Relaxed structures from a DFT study of the aqueous cleavage of the Si-N bond of Si(NH2)2(OH)-NHSiH3 (a cluster model of silicon nitride) by HF; 6 further explicit waters

They can include metastable forms and fragments. Learned potentials proposed many of the starting structures.

The reactants' complex (1 F, 22 H, 3 N, 7 O and 2 Si atoms, singlet), relaxed in B3LYP-D4 in a continuum of water:
35
pbc="F F F"
N 0.06 -2.596 1.584
Si -0.486 -1.316 0.631
N 0.85 -1.121 -0.614
O -0.552 0.148 1.341
N -1.932 -1.698 -0.163
Si -2.495 -3.22 -0.776
F -1.202 2.135 -0.094
O 3.189 0.187 0.393
O -3.447 0.85 -0.715
O 1.74 1.239 2.547
O 2.525 2.307 -1.168
O 0.978 3.408 0.869
O 0.14 1.181 -2.131
H 1.785 1.921 -1.686
H -0.564 -3.059 2.242
H 0.597 -0.378 -1.304
H 1.76 -0.815 -0.203
H 0.138 3.023 0.525
H 3.071 0.962 -0.219
H -1.356 -3.995 -1.33
H -3.142 -4.056 0.27
H -3.489 -2.952 -1.843
H -2.554 -0.893 -0.337
H -0.44 1.607 -1.444
H 0.9 0.812 2.276
H -2.664 1.404 -0.474
H -4.115 1.058 -0.046
H 2.388 0.864 1.911
H 1.028 -1.982 -1.144
H 4.112 -0.093 0.303
H 2.053 2.81 -0.46
H 1.03 -2.666 1.884
H 1.274 2.756 1.543
H -0.831 0.955 0.799
H -0.35 1.215 -2.965

The products' complex (1 F, 22 H, 3 N, 7 O and 2 Si atoms, singlet), relaxed in B3LYP-D4 in a continuum of water:
35
pbc="F F F"
N 1.199 -0.847 0.146
Si 0.316 -1.549 -1.421
N 1.519 -0.833 -2.458
O 0.491 -3.066 -0.724
N -0.325 -1.31 2.682
Si -1.925 -1.954 2.512
F -0.524 -2.189 -2.781
O 0.424 1.592 -3.384
O 0.085 3.191 -1.16
O -1.025 -0.626 -0.977
O 0.102 1.782 2.654
O 1.987 2.048 0.542
O -1.544 1.596 0.472
H 2.102 -1.305 0.295
H 0.638 -1.03 1.005
H 2.426 -0.58 -2.071
H 1.648 -1.267 -3.371
H 1.453 2.016 1.364
H 0.345 -1.873 3.208
H -2.623 -2.24 3.798
H -1.846 -3.23 1.759
H -2.739 -0.969 1.762
H -0.245 -0.333 2.979
H -2.507 1.637 0.57
H 1.061 1.96 -4.014
H 0.19 2.646 -1.977
H -0.607 2.729 -0.64
H -1.772 -0.717 -1.586
H 0.841 0.746 -3.057
H -0.579 1.745 1.938
H -0.11 2.576 3.167
H 1.391 0.168 0.128
H 1.398 2.514 -0.096
H 0.113 -3.782 -1.254
H -1.36 0.749 -0.01

An intermediate (1 F, 22 H, 3 N, 7 O and 2 Si atoms, singlet), relaxed in B3LYP-D4 in a continuum of water:
35
pbc="F F F"
N -1.982 0.007 0.683
Si -0.245 0.969 0.511
N 1.49 1.852 0.353
O 0.45 -0.095 1.58
N -1.01 2.432 1.039
Si -0.487 4.067 1.28
F -0.665 -2.449 1.185
O -1.855 -3.217 -1.015
O 1.785 -1.348 -1.816
O -0.139 0.587 -1.106
O 3.697 0.112 -0.533
O 1.497 -3.353 0.061
O -2.094 -0.835 -2.308
H -1.808 -1.01 0.672
H -2.666 0.219 -0.049
H 1.516 2.609 -0.338
H 2.221 1.18 0.055
H 2.225 -3.284 0.696
H -2.707 -3.614 -0.781
H 0.579 4.167 2.313
H -1.664 4.853 1.717
H 0.07 4.666 0.038
H -2.006 2.343 1.24
H -2.034 -1.732 -1.887
H -1.427 -2.979 -0.148
H 1.662 -2.084 -1.169
H 1.092 -0.689 -1.588
H -0.889 0.108 -1.547
H 1.833 2.24 1.238
H 3.086 -0.488 -1.032
H 4.022 -0.422 0.206
H -2.437 0.201 1.58
H 0.69 -3.032 0.551
H 0.066 -1.009 1.561
H -1.864 -0.974 -3.239

An intermediate (1 F, 22 H, 3 N, 7 O and 2 Si atoms, singlet), relaxed in B3LYP-D4 in a continuum of water:
35
pbc="F F F"
N 0.368 -1.456 0.614
Si -0.975 -0.794 -0.653
N -2.407 -0.356 -1.968
O -2.197 -0.816 0.604
N -0.609 0.944 -0.318
Si -0.019 2.073 -1.483
F -1.33 -2.46 -1.009
O -2.399 0.504 2.913
O 2.897 -0.675 -1.796
O 0.219 -0.79 -1.942
O 1.468 1.454 1.639
O 0.244 -0.145 3.558
O 3.659 0.025 0.723
H 0.402 -2.479 0.612
H 0.179 -1.164 1.581
H -2.042 -0.01 -2.858
H -2.983 -1.175 -2.181
H 0.745 0.452 2.955
H -2.344 0.054 2.025
H 1.436 1.929 -1.737
H -0.244 3.441 -0.94
H -0.701 2.017 -2.808
H -1.281 1.365 0.324
H 3.808 -0.801 1.208
H -2.492 1.447 2.715
H 1.902 -0.672 -1.84
H 3.177 0.026 -2.403
H 0.773 1.246 0.966
H -3.038 0.362 -1.603
H 2.261 0.953 1.334
H 0.123 -1.543 -2.54
H 1.311 -1.129 0.392
H -0.694 0.109 3.41
H -2.621 -1.68 0.702
H 3.405 -0.256 -0.194

An intermediate (1 F, 22 H, 3 N, 7 O and 2 Si atoms, singlet), relaxed in B3LYP-D4 in a continuum of water:
35
pbc="F F F"
N -0.817 -0.183 1.624
Si 0.425 -0.79 0.563
N 1.741 -0.66 2.004
O 1.374 0.288 -0.268
N 0.707 -2.483 0.339
Si -0.301 -3.678 -0.4
F -1.244 3.04 -1.138
O 1.873 2.257 2.462
O -2.708 0.949 -0.983
O -0.878 -0.861 -0.815
O -0.079 -0.691 -3.3
O -0.637 2.647 1.418
O 0.551 1.797 -2.435
H 0.726 -1.186 -3.515
H -1.785 -0.41 1.406
H 2.674 -0.948 1.695
H 1.829 0.328 2.308
H -0.815 2.857 0.466
H 1.853 2.63 3.355
H -1.698 -3.648 0.107
H -0.366 -3.569 -1.881
H 0.286 -5.002 -0.067
H 1.507 -2.879 0.831
H -0.15 2.351 -1.966
H -0.539 -0.899 -1.765
H -2.187 1.809 -1.035
H -1.621 -0.159 -0.829
H -3.251 1.02 -0.184
H 1.518 -1.224 2.83
H 0.999 2.5 2.064
H 0.212 0.246 -3.171
H -0.68 -0.291 2.628
H -0.776 1.667 1.478
H 1.038 0.757 -1.064
H 1.222 2.414 -2.761

An intermediate (1 F, 22 H, 3 N, 7 O and 2 Si atoms, singlet), relaxed in B3LYP-D4 in a continuum of water:
35
pbc="F F F"
N -0.967 0.091 1.67
Si 0.301 -0.605 0.657
N 1.559 -0.318 2.266
O 1.342 0.496 -0.091
N 0.745 -2.285 0.708
Si -0.002 -3.539 -0.214
F -1.596 2.981 -1.068
O 1.749 2.919 1.116
O -3.431 -1.337 -0.592
O -0.798 -0.798 -0.669
O 0.071 -0.653 -3.325
O -0.945 2.737 1.178
O 0.437 1.878 -2.353
H 0.937 -1.058 -3.48
H -1.912 -0.171 1.391
H 2.53 -0.523 2.017
H 1.548 0.651 2.598
H 0.027 2.957 1.201
H 1.742 2.045 0.652
H -1.463 -3.675 0.027
H 0.193 -3.407 -1.681
H 0.638 -4.816 0.206
H 1.434 -2.609 1.383
H -0.338 2.338 -1.941
H -0.438 -0.838 -1.581
H -3.492 -2.269 -0.339
H -2.454 -1.156 -0.627
H -1.292 2.865 0.031
H 1.329 -0.907 3.072
H 2.114 3.548 0.476
H 0.261 0.295 -3.137
H -0.894 -0.021 2.681
H -0.978 1.73 1.396
H 1.025 0.878 -0.939
H 1.018 2.576 -2.689

An intermediate (1 F, 22 H, 3 N, 7 O and 2 Si atoms, singlet), relaxed in B3LYP-D4 in a continuum of water:
35
pbc="F F F"
N 0.971 -1.01 0.434
Si -0.332 0.168 1.317
N -1.266 -1.426 1.948
O -1.392 1.219 2.172
N 0.789 1.693 0.73
Si 2.132 2.242 1.789
F 0.698 0.023 2.699
O -1.727 2.542 -1.418
O 1.796 0.729 -1.822
O -1.272 0.259 -0.092
O -1.405 -1.589 -1.951
O -0.727 -3.354 -0.235
O 0.049 -0.268 -3.602
H 1.36 -0.581 -0.421
H 1.761 -1.231 1.045
H -2.27 -1.228 1.995
H -1.156 -2.256 1.346
H -1.029 -2.727 -0.993
H -1.582 1.704 -0.901
H 1.585 2.633 3.101
H 3.126 1.156 1.877
H 2.745 3.423 1.137
H 1.156 1.499 -0.221
H 0.437 -0.895 -4.229
H -2.491 2.963 -0.998
H 2.689 0.754 -2.195
H 1.202 0.376 -2.54
H 0.124 2.462 0.59
H -0.974 -1.696 2.892
H -2.321 -1.666 -2.254
H -1.301 -0.48 -0.781
H 0.556 -1.911 0.147
H -0.292 -4.11 -0.654
H -1.091 1.414 3.069
H -0.549 -0.832 -2.981

An intermediate (1 F, 22 H, 3 N, 7 O and 2 Si atoms, singlet), relaxed in B3LYP-D4 in a continuum of water:
35
pbc="F F F"
N 1.756 1.032 -0.939
Si 0.45 0.573 0.469
N -0.609 0.012 2.02
O 0.001 2.239 0.687
N 1.188 -1.334 0.382
Si 2.693 -1.741 1.27
F 1.767 0.801 1.589
O -1.227 -2.859 1.396
O -0.621 3.613 -1.608
O -0.731 0.192 -0.61
O -3.12 1.157 -0.118
O -0.803 1.168 -3
O -1.816 -2.074 -1.11
H 2.7 1.205 -0.584
H 1.835 0.331 -1.682
H -0.145 0.2 2.913
H -1.484 0.543 2.021
H -0.773 0.757 -2.065
H -1.517 -2.724 0.455
H 3.014 -3.158 0.965
H 3.792 -0.885 0.786
H 2.441 -1.605 2.717
H 0.43 -1.959 0.705
H -1.344 -1.179 -0.927
H -1.001 -3.797 1.476
H -0.412 3.181 -0.744
H -0.725 2.847 -2.214
H 1.278 -1.576 -0.611
H -0.874 -0.982 2.014
H -2.185 0.816 -0.297
H -3.035 2.121 -0.14
H 1.454 1.896 -1.401
H -1.697 0.992 -3.327
H 0.588 2.722 1.284
H -1.27 -2.524 -1.771

An intermediate (1 F, 22 H, 3 N, 7 O and 2 Si atoms, singlet), relaxed in B3LYP-D4 in a continuum of water:
35
pbc="F F F"
N 0.11 0.524 2.67
Si 0.112 0.66 0.93
N -1.887 0.643 0.972
O -0.042 -0.745 0.026
N 0.081 2.203 0.103
Si 1.47 3.244 -0.033
F 1.823 0.615 0.862
O -1.476 -0.844 -2.333
O 0.496 -2.423 -3.4
O -1.455 -2.866 1.194
O -0.604 1.773 -2.73
O -0.248 -2.108 3.615
O 2.055 -1.964 -1.188
H -0.67 0.924 3.191
H 0.98 0.795 3.127
H -2.285 0.672 0.028
H -2.302 1.423 1.491
H -1.068 -0.876 -1.437
H -0.799 2.72 0.133
H 0.974 4.553 -0.532
H 2.456 2.72 -1.008
H 2.17 3.485 1.256
H 0.627 -2.515 3.711
H -0.257 -1.844 -3.111
H -1.259 0.072 -2.619
H 0.84 -2.009 -4.207
H 1.568 -2.194 -2.018
H -1.001 -2.165 0.679
H -0.067 -1.19 3.268
H -0.314 1.874 -1.793
H 0.22 1.754 -3.242
H -2.241 -0.219 1.402
H -1.086 -2.73 2.095
H 2.285 -2.814 -0.783
H 0.794 -1.149 -0.32

An intermediate (1 F, 22 H, 3 N, 7 O and 2 Si atoms, singlet), relaxed in B3LYP-D4 in a continuum of water:
35
pbc="F F F"
N -2.011 -2.162 -1.438
Si -1.162 -1.181 -0.332
N -2.803 -0.385 0.319
O -0.568 0.306 -0.658
N 0.54 -2.084 -0.802
Si 1.193 -1.93 -2.477
F -0.91 -1.728 1.205
O -1.275 2.871 0.092
O -1.829 1.435 2.449
O 0.942 1.025 2.768
O 2.325 -0.782 1.096
O 1.847 0.967 -0.711
O 1.418 2.999 0.832
H -3.018 -2.111 -1.566
H -1.613 -2.939 -1.956
H -2.581 0.229 1.124
H -3.273 0.198 -0.38
H 0.453 0.541 -0.753
H 0.435 -3.08 -0.57
H 2.669 -1.94 -2.401
H 0.698 -0.683 -3.084
H 0.696 -3.107 -3.22
H -3.49 -1.073 0.645
H -1.134 1.963 -0.268
H -0.365 3.141 0.341
H -0.897 1.169 2.621
H -1.735 2.083 1.715
H 1.405 0.293 2.304
H 1.149 1.807 2.208
H 2.296 -0.075 0.36
H 3.259 -0.997 1.235
H 2.297 1.045 -1.563
H 1.676 2.273 0.164
H 2.128 3.656 0.817
H 1.24 -1.739 -0.114

An intermediate (1 F, 22 H, 3 N, 7 O and 2 Si atoms, singlet), relaxed in B3LYP-D4 in a continuum of water:
35
pbc="F F F"
N -1.842 -2.25 -1.113
Si -0.924 -1.018 -0.353
N -2.468 -0.548 0.768
O -0.671 0.477 -0.861
N 0.733 -1.685 -1.287
Si 0.956 -1.027 -2.943
F -0.173 -1.467 1.068
O -2.039 2.623 -0.322
O -1.752 1.895 2.361
O 1.035 1.902 2.517
O 2.027 -0.743 2.694
O 3.023 -0.369 0.138
O 1.448 1.792 -0.215
H -2.85 -2.328 -1.016
H -1.495 -2.853 -1.852
H -2.218 0.206 1.43
H -3.254 -0.194 0.215
H 0.614 1.284 -0.518
H 0.776 -2.711 -1.275
H 1.867 -1.946 -3.669
H 1.574 0.306 -2.844
H -0.349 -0.988 -3.63
H -2.825 -1.331 1.324
H -1.559 1.765 -0.57
H -2.95 2.507 -0.629
H -0.772 1.88 2.467
H -1.893 2.278 1.465
H 1.381 1.002 2.714
H 1.206 1.999 1.552
H 2.552 -0.639 1.867
H 1.199 -1.135 2.365
H 3.922 -0.307 -0.216
H 2.588 0.501 -0.056
H 1.59 2.501 -0.857
H 1.542 -1.379 -0.718

An intermediate (1 F, 22 H, 3 N, 7 O and 2 Si atoms, singlet), relaxed in B3LYP-D4 in a continuum of water:
35
pbc="F F F"
N -1.335 1.744 0.98
Si 0.184 1.402 -0.243
N 1.721 1.372 -1.484
O 0.893 0.398 0.79
N -0.875 0.906 -1.521
Si -2.59 0.888 -1.755
F 0.493 3.025 -0.092
O 0.143 -0.422 3.16
O -1.761 -2.667 0.07
O -2.392 -0.818 2.071
O 0.911 -2.085 -0.018
O 3.523 0.245 1.129
O 2.004 -1.416 -2.445
H -2.021 2.439 0.668
H -0.95 2.115 1.853
H 1.621 2.014 -2.277
H 1.897 0.428 -1.871
H 3.83 -0.327 0.41
H 0.175 0.324 3.776
H -3.295 -0.029 -0.824
H -2.847 0.454 -3.148
H -3.187 2.236 -1.549
H -0.392 0.576 -2.357
H 1.668 -1.768 -1.584
H -1.543 -0.748 2.565
H -1.882 -3.587 0.347
H -0.78 -2.536 0.033
H -2.215 -1.493 1.377
H 2.575 1.647 -0.991
H 0.918 -1.134 0.332
H 1.46 -2.596 0.594
H -1.843 0.883 1.251
H 2.533 0.31 0.99
H 0.443 -0.049 2.272
H 2.918 -1.731 -2.506
